{"compound": "VCrB4 (vanadium chromium boride)", "space_group": "Pmmm", "method": "DFT-r2SCAN", "density [g/cm^3]": 5.194, "average distance from each atom to its closest neighbor [angstrom]": 1.904, "average nearest-neighbor distance around V (CN = 12) [angstrom]": 2.300, "average nearest-neighbor distance around Cr (CN = 12) [angstrom]": 2.293}
{"compound": "ZrGe5Ta2C2", "space_group": "I4/mmm", "method": "DFT-r2SCAN", "density [g/cm^3]": 8.809, "average distance from each atom to its closest neighbor [angstrom]": 2.247, "unit-cell parameter a [angstrom]": 6.362, "lattice parameter c [angstrom]": 7.827, "average nearest-neighbor distance around Zr (CN = 2) [angstrom]": 2.126, "average nearest-neighbor distance around Ge (CN = 2) [angstrom]": 2.162}